We ran rev-vdW-DF2 on Si substituting for P (site 5 of 6) in GaAl6NP6 in Cm (1 in 18) and found that its computed widest gap in the density of states around E$_F$ is 0.511 eV and its computed HOMO-LUMO energy gap ΔE$_{HL}$ is 0.000 eV.
We ran r²SCAN on the (11$\bar{2}$0) facet of Ba$_2$Pt intermetallic in R$\bar{3}$m, rhombohedral (6.8 Å thick) and found that its average nearest-neighbor distance is 3.004 Å, its film thickness (nucleus to nucleus) is 4.380 Å and its shortest interatomic contact is 2.973 Å.